DFT results

1. TaSbS2 (P-6m2, no. 187): PET-OMat-S (machine-learned potential) volume 21 Å³/atom